DFT results

HSE06 gives NbZrW₂C₄ in P1̄ a density of states within about 0.4 eV of the Fermi energy of 0.298 states/eV per atom. PBEsol gives SrCu2O3 in Pmmn (at 5 GPa) a density of states within about 0.4 eV of the Fermi energy of 0.299 states/eV per atom. rMS-RPBEl gives Ni6Pd2Sn3Sb in Pmm2 (+1% uniaxial strain along [001]) a density of states within about 0.4 eV of the Fermi energy of 0.655 states/eV per atom. WC gives Pt3Ge in I4/mcm (at 9 GPa) (remark: doubtful: the average over energy may be far from the value at the Fermi level itself, and can even change the other way) a density of states within about 0.4 eV of the Fermi energy of 0.345 states/eV per atom. SOGGA gives Sc₃IrCuNiAl₃ in P6̄2m a density of states within about 0.4 eV of the Fermi energy of 0.825 states/eV per atom. HSE06 gives BaSrZrTaO6 in P4/nmm (+0.75% shear strain between [001] and [110]) a density of states within about 0.4 eV of the Fermi energy of 0.173 states/eV per atom, a strain energy of 0.179 meV atom⁻¹ and a shear component of the stress tensor of 0.540 GPa. PBEsol gives Sc₄GeTe₃ in Pm3̄m (ordered Immm structure with 50% unlike-atom pairs) a density of states within about 0.4 eV of the Fermi energy of 0.474 states/eV per atom and a relative energy vs. Cmmm ordering of 61.31 meV atom⁻¹. r²SCAN gives TaW₄MoC₆ in P3m1 a density of states within about 0.4 eV of the Fermi energy of 0.420 states/eV per atom. LDA gives Au₇In₂Ga₂ in C2/m (at a pressure of 15 GPa) a density of states within about 0.4 eV of the Fermi energy of 0.272 states/eV per atom. LDA gives iron mononitride in I4/mmm a density of states within about 0.4 eV of the Fermi energy of 1.203 states/eV per atom and a maximum local spin moment of 1.686 μB. PBEsol predicts that Zr₄RhGa in P4/mcc has a density of states within about 0.4 eV of the Fermi energy of 1.210 states/eV per atom. TASK predicts that Nb₃Si₅C₈ in P3m1 (at a pressure of 4 GPa) has a density of states within about 0.4 eV of the Fermi energy of 0.302 states/eV per atom. SCAN gives Co₃GaAl₂ in I4/mmm (ordered I4/mmm structure with 56% unlike-atom pairs) a density of states within about 0.4 eV of the Fermi energy of 0.495 states/eV per atom. HSE06 predicts that PuCu2Si2 in I4/mmm has a density of states within about 0.4 eV of the Fermi energy of 0.495 states/eV per atom and a maximum local spin moment of 4.868 μB. PBEsol gives Hf₃TiRh₄Si₄ in Pm a density of states within about 0.4 eV of the Fermi energy of 0.642 states/eV per atom. LDA predicts that Hg₆S₂SeTe₃ in C2/m has a density of states within about 0.4 eV of the Fermi energy of 0.496 states/eV per atom. PBEsol predicts that Y₃Lu₃Zn₂N₂ in R3̄m has a density of states within about 0.4 eV of the Fermi energy of 0.752 states/eV per atom. rev-vdW-DF2 gives Ni₃GeTe₂ in P6₃/mmc a density of states within about 0.4 eV of the Fermi energy of 0.595 states/eV per atom. PBEsol predicts that FePtNi₁₄ in Amm2 (-1.5% (100) biaxial strain) has a density of states within about 0.4 eV of the Fermi energy of 1.423 states/eV per atom, an electron spin polarization in an energy window around EF of -57.99 %, a maximum local spin moment of 2.707 μB, a strain energy of 7.225 meV atom⁻¹ and an average in-plane stress (tensile positive) of -7.564 GPa. r2SCAN+D3(BJ)-ATM predicts that Ag5PdAl9 in R3 (+3.6% biaxial strain in the (10-10) plane, other dimensions held) has a density of states within about 0.4 eV of the Fermi energy of 0.293 states/eV per atom. SG4 gives SrIr2In9 in P6/mmm (-2.4% biaxial strain in the (11-20) plane) a density of states within about 0.4 eV of the Fermi energy of 0.317 states/eV per atom. PBEsol gives Nb3AlN2 in P63/mmc (-3% biaxial strain in the (0001) plane, other dimensions held) a density of states within about 0.4 eV of the Fermi energy of 0.597 states/eV per atom, a strain energy of 39.67 meV atom⁻¹ and an average in-plane stress (tensile positive) of -16.82 GPa. PBEsol gives Fe₈Si in I4/mmm (without spin polarization) a density of states within about 0.4 eV of the Fermi energy of 1.486 states/eV per atom and an energy difference E − E(FM start) of 4.93 meV per Fe atom. HSE06 gives La₄CoRh₅Sn₄ in Pm (remark: doubtful: the average over energy may be far from the value at the Fermi level itself, and can even change the other way) a density of states within about 0.4 eV of the Fermi energy of 0.509 states/eV per atom. PBEsol predicts that Ti₅CrMn₆ in Immm ([010] axis strained uniaxially by +1.5%) has a density of states within about 0.4 eV of the Fermi energy of 0.949 states/eV per atom, a strain energy of 2.853 meV atom⁻¹ and a uniaxial stress σ (positive in tension) of 4.808 GPa. PBEsol gives Mo in I4/mmm a density of states within about 0.4 eV of the Fermi energy of 0.962 states/eV per atom. PBEsol predicts that Y₄Au₄SiGe₃ in Cm (-2.4% (010) biaxial strain) has a density of states within about 0.4 eV of the Fermi energy of 0.287 states/eV per atom, a strain energy of 12.47 meV atom⁻¹ and an average in-plane stress (tensile positive) of -4.361 GPa. HSE06 predicts that Ti₂SeS in P3̄m1 has a density of states within about 0.4 eV of the Fermi energy of 0.455 states/eV per atom. PBEsol gives Ir₆GaAl₅ in Cmmm a density of states within about 0.4 eV of the Fermi energy of 0.369 states/eV per atom, a Voigt–Reuss–Hill shear modulus of 101.4 GPa, a Young's modulus (Voigt–Reuss–Hill average) of 267.7 GPa, a ν_VRH of 0.320, a polycrystalline longitudinal sound velocity of 5.228 km/s and a transverse elastic wave velocity in the polycrystal of 2.692 km/s. BEEF-vdW predicts that Cu3As2O8 in P-1 (-2.25% uniaxial strain along [100]) (remark: not the ground state) has a density of states within about 0.4 eV of the Fermi energy of 0.184 states/eV per atom, an electron spin polarization in an energy window around EF of 13.54 % and a maximum local spin moment of 0.622 μB. r²SCAN gives Ta₅Nb₃N₈ in Amm2 a density of states within about 0.4 eV of the Fermi energy of 0.165 states/eV per atom, a Voigt–Reuss–Hill shear modulus of 227.0 GPa, a Young's modulus (Voigt–Reuss–Hill average) of 559.6 GPa, a ν_VRH of 0.233, a polycrystalline longitudinal sound velocity of 7.174 km/s and a transverse elastic wave velocity in the polycrystal of 4.234 km/s. PBEsol gives Ir₃Rh₃Pt₂Al₈ in Fmm2 (ordered Fmm2 structure with 57% unlike-atom pairs) a density of states within about 0.4 eV of the Fermi energy of 0.268 states/eV per atom.